Calculated properties

An In atom (neighbours O at 2.03, 2.12, 2.13 and 2.29 Å; H at 1.88 Å; nearest metal In at 3.10 Å; 1.88 Å from the defect) at an O vacancy holding one H (charge 0; as H on metal; the missing O was bonded to 3 In; nearest metals In at 2.3 Å, In at 2.3 Å, In at 3.0 Å, Zn at 3.2 Å and Ga at 3.2 Å) in a-InGaZnO4 at a low density of 4.75 g/cm³ was studied in HSE06 on r2SCAN geometries (remark: not checked against measurements; a learned potential made the glass; this method's Ga and In couplings were 30 to 70% too small in two measured radicals; the isotropic part lacks core polarization; this form is never the stable one in HSE06), where its ¹¹⁵In isotropic hyperfine coupling constant equals -36.0 MHz, its ¹¹⁵In hyperfine coupling tensor principal component (smallest in magnitude) equals -30.1 MHz, its principal ¹¹⁵In hyperfine coupling constant of intermediate magnitude equals -38.6 MHz and its principal ¹¹⁵In hyperfine coupling constant of greatest magnitude equals -39.2 MHz.